First-principles data

Ga$_{2}$Au$_{2}$HfBa in P$\bar{6}$m2 by PBEsol => bulk modulus K 82 GPa